Simulation summary

When the point defect Fe_Al in α-Al2O3 (charge 0, spin 5/2, about C3 symmetry, nucleus: Al with 6 O at 1.85 to 1.98 Å, 3.47 Å from the atom with the most spin, mean of 3 alike) is calculated with DD-PBE0 on HSE06 geometries (remark: the sign means little, as η is near 1), the quadrupole coupling eQVzz/h of ²⁷Al is 2.31 MHz. When Ge on N's site in wurtzite AlN (P63mc) (charge 0, spin 1/2, about C1 symmetry, nucleus: Al with 3 N at 1.87 to 1.89 Å and 1 Ge at 2.24 Å, 2.24 Å from the atom with the most spin) is calculated with r2SCAN on HSE06 geometries, the quadrupole coupling eQVzz/h of ²⁷Al is 1.84 MHz and the net spin on the atom (in its Voronoi cell) is 0.017 electrons.